Calculated properties

With HSE, we obtain for BaSi2-type SrGe₂ a calculated max. energy gap near E_F of 0.811 eV and a calculated energy gap between occupied and unoccupied states of 0.811 eV.
With GGA-PBEsol, we obtain for cubic Ta₁₂SnAu₃ in Fm3̄, no. 202 a K_0 of 208 GPa.
With HSE, we obtain for the (100) facet of tetragonal Pt₄Ni₄Ga in I4/mmm, no. 139 (film thickness 7.8 Å) (remark: doubtful: the cells may be in different spin or electronic states, so their differences needn't come from the stated change) a magnetic moment of 0.5 μB per atom.
Calculations on selenium incorporated on the tellurium sublattice (site 8 of 8) in triclinic TiHf₂NbTe₈ in P1, no. 1 (1 of 16 replaced) with DFT-LDA (remark: doubtful: it includes the strain energy of another functional's geometry) yield a substitution energy of -0.7 eV.
With r2SCAN+D3(BJ)-ATM, we obtain for the (112̄0) facet of trigonal TaV₃Ga₂C₂ in P3m1, no. 156 (film thickness 7.4 Å) a work function of 3.8 eV.
With GGA-PBEsol, we obtain for LaY5Sb4As2 in P1 an average volume per atom of 28 A^3/atom.
Calculations on platinum incorporated on the gold sublattice (site 1 of 3) in tetragonal La₂Au₄Al₃Si in P4̄m2, no. 115 (1 of 16 replaced) with r2SCAN+D3(BJ)-ATM+SOC (remark: doubtful: it includes the strain energy of another functional's geometry) yield a substitution energy of -0.7 eV.
With rMS-RPBEl, we obtain for a neutral vacant indium site (4-fold site) in orthorhombic ScIn₂S₄ in Imma, no. 74 (calculated in a cell of 28 atoms) a N(E) within ~0.4 eV of E_F of 0.189 states/eV per atom.